DFT results

With PBEsol, we obtain for monoclinic P21/c HfO2 with 3.12% anion-site N doping and 1.56% of O sites vacant for charge compensation (clamped to the polar phase's (111) plane at 0% biaxial strain, in its own lowest orientation, Hf32O61N2 cell) (remark: not checked against measurements; the monoclinic phase is strongly distorted) a shortest edge of the pseudocubic cell of 5.057 Å, a middle edge of the pseudocubic cell of 5.160 Å and a longest edge of the pseudocubic cell of 5.377 Å.
With HSE06, we obtain for 12.5 cat.% V-doped tetragonal Hf0.5Zr0.5O2 (P42/nmc) with compensating vacancies on 3.12% of cation sites (stress-free, one quasi-random Zr14Hf13V4O64 cell) (remark: not checked against measurements; the tetragonal cell is distorted, and is tetragonal only on average) a shortest edge of the pseudocubic cell of 5.050 Å, a middle edge of the pseudocubic cell of 5.059 Å and a longest edge of the pseudocubic cell of 5.268 Å.
Calculations on (Gd, Nb) co-doped monoclinic ZrO2 (P21/c) with 6.25% Gd and 6.25% Nb on the cation sites (stress-free, one quasi-random Zr28Gd2Nb2O64 cell) with HSE06 (remark: not checked against measurements) yield a shortest edge of the pseudocubic cell of 5.161 Å, a middle edge of the pseudocubic cell of 5.207 Å and a longest edge of the pseudocubic cell of 5.340 Å.
With HSE06, we obtain for tetragonal (P42/nmc) ZrO2 with Y on 12.5% of the cation sites, Ti on 6.25% of the cation sites and compensating vacancies on 3.12% of the O sites (stress-free, one quasi-random Zr26Y4Ti2O62 cell) (remark: not checked against measurements; the tetragonal cell is distorted, and is tetragonal only on average) a shortest edge of the pseudocubic cell of 5.092 Å, a middle edge of the pseudocubic cell of 5.118 Å and a longest edge of the pseudocubic cell of 5.152 Å.